First-principles data

PbZr<sub>2</sub>O<sub>2</sub> (No. 139)
functional: DFT-PBEsol
modulus of rigidity: 42 GPa
Young's modulus E: 115 GPa

Mg8VO9 (I4/mmm)
functional: DFT-r2SCAN
modulus of rigidity: 132 GPa
Young's modulus E: 314 GPa

MgTi<sub>4</sub>Mn<sub>2</sub> (No. 166)
functional: DFT-r2SCAN
modulus of rigidity: 44 GPa
Young's modulus E: 112 GPa

LuTh<sub>3</sub>Cr<sub>8</sub>Al<sub>6</sub>C<sub>6</sub> (No. 8)
functional: DFT-r2SCAN
modulus of rigidity: 94 GPa
Young's modulus E: 225 GPa

Co3Ge (Immm)
functional: DFT-r2SCAN
modulus of rigidity: 74 GPa
Young's modulus E: 195 GPa

Ru<sub>2</sub>OsO<sub>6</sub> (No. 136)
functional: DFT-r2SCAN
modulus of rigidity: 107 GPa
Young's modulus E: 283 GPa

Suzuki phase Li<sub>6</sub>MgF<sub>8</sub>
functional: DFT-r2SCAN
modulus of rigidity: 43 GPa
Young's modulus E: 105 GPa

Fe<sub>2</sub>ZnAl<sub>3</sub> (No. 98)
functional: DFT-r2SCAN
modulus of rigidity: 71 GPa
Young's modulus E: 172 GPa

Hf<sub>2</sub>Ta<sub>4</sub>W<sub>7</sub> (No. 166)
functional: DFT-r2SCAN
modulus of rigidity: 86 GPa
Young's modulus E: 230 GPa

TiMoN<sub>2</sub> (No. 194)
functional: DFT-r2SCAN
modulus of rigidity: 198 GPa
Young's modulus E: 494 GPa

Ni<sub>4</sub>Pd<sub>4</sub>Ag (No. 139)
functional: DFT-r2SCAN
modulus of rigidity: 60 GPa
Young's modulus E: 162 GPa

MnGaO3 (Pnma)
functional: DFT-r2SCAN
modulus of rigidity: 85 GPa
Young's modulus E: 224 GPa

CuTiO3 (P-1)
functional: r2SCAN+U
modulus of rigidity: 63 GPa
Young's modulus E: 163 GPa

PbMgCd4O2(OH)6F4 (Pm)
functional: r2SCAN+rVV10
modulus of rigidity: 34 GPa
Young's modulus E: 93 GPa

NaSi<sub>2</sub>N<sub>3</sub> (No. 36)
functional: DFT-r2SCAN
modulus of rigidity: 125 GPa
Young's modulus E: 311 GPa

Mn<sub>4</sub>CuGa (No. 123)
functional: DFT-r2SCAN
modulus of rigidity: 48 GPa
Young's modulus E: 122 GPa